DFT results

hydroxylated bixbyite In2O3(111), with 3.4 bridging OH per nm², after replacing 0.6 OH per nm² by F (1.78 nm² cell) was studied in r2SCAN+rVV10 (remark: from a provisional projection), where its mean ICOHP of the intact In–O back bonds before modification, for surface In bonded to 1 F of the added atoms equals -3.42 eV and its ⟨ICOHP⟩ of intact In–O backbonds, after modification, surface In with 1 added F equals -3.47 eV.
A Si_Al center in corundum (Al2O3) (C3-symmetric defect with net charge +1) was studied in HSE06 at r2SCAN's lattice, where its average Si–O bond length over 3 bonds to the defect Si equals 1.764 Å.
Within rev-vdW-DF2, RhCp adsorbed on Rh(211) is found to have a shortest bond from adsorbate Rh to surface Rh of 2.54 Å, a shortest C–Rh bond length between adsorbate and surface of 2.19 Å, an intra-adsorbate Rh–C bond length of 2.10 Å and a longest carbon-carbon bond length in the adsorbate of 1.48 Å.
Within scalar-relativistic r2SCAN, an isolated system of one neutral titanium atom and one neutral palladium atom (for the lowest state found, signed by the polarity of the palladium end) is found to have a μ at 0.6 Å separation of -3.83 D, a μ at 0.7 Å separation of -2.75 D, a μ at 0.8 Å separation of -2.77 D, a μ at 0.9 Å separation of -3.20 D, a μ at 1 Å separation of -3.57 D and a μ at 1.1 Å separation of -3.55 D.
An O atom (neighbours Ga at 1.90 Å (which has 4 O), In at 2.20 Å (7 O), In at 2.21 Å (6 O), In at 2.57 Å (6 O); 3.27 Å from the defect) at an O vacancy (charge 0; the missing O was bonded to 2 Ga and 1 Zn; nearest metals Ga at 1.4 Å, Zn at 1.4 Å, Ga at 2.1 Å, Zn at 3.5 Å and Zn at 3.6 Å) in a-InGaZnO4 (cooling rate 3 K/ps) was studied in r2SCAN ΔSCF (remark: not checked against measurements; a learned potential made the glass), where its O 1s XPS binding energy shift vs. the mean over O atoms in the defect-free film equals -0.52 eV.
Within RPBE + transition-state theory with r2SCAN vibrations, Al2La (Fd-3m) (0.2 at.% La-rich) (remark: the same calculation in r2SCAN missed its lab check on diffusion in compounds; a lower path may exist) is found to have an activation energy for net-transport (non-tracer) diffusion of whole formula units at 300 °C of 1.50 eV, a log10 of the mass-transport (not tracer) diffusion coefficient of whole formula units in cm²/s at 100 °C of -24.9, a log10 of the mass-transport (not tracer) diffusion coefficient of whole formula units in cm²/s at 300 °C of -17.8 and a log10 of the mass-transport (not tracer) diffusion coefficient of whole formula units in cm²/s at 400 °C of -15.9.
A Si atom (bonded to 1 H at 1.46 Å and 3 O at 1.62 to 1.64 Å; bonded to the added H; 1.9 Å into the amorphous SiO2 from the interface) at a regular Si-Si bond with added H (charge 0; spin moment 1 μB; 0.5 Å into the Si from the interface) in a stack of SiO2 on Si(001) (model 3) was studied in r2SCAN ΔSCF on HSE06 geometries (remark: atoms' shifts narrowly missed their lab check; one small model of the interface; the mean of any spin-split line; the passivant doesn't stay bonded at the defect; the named bond stays whole, and another breaks; the frozen core made Si's shifts 12% too large in test molecules), where its Si 2p core-level shift (CLS) referenced to the same atom in the defect-free cell equals 0.18 eV.
Within r²SCAN, a freestanding 1.05 nm (110) film of RhAl (Pm-3m) (thickness: 5 atomic layers, adsorbate: O (ordered, top side only), coverage: 8 atoms/nm²) is found to have a relaxed interlayer distance between layers 1 and 2 from the top of 2.176 Å, a relaxed interlayer distance between layers 2 and 3 from the top of 2.080 Å and a relaxed interlayer distance between layers 3 and 4 from the top of 2.103 Å.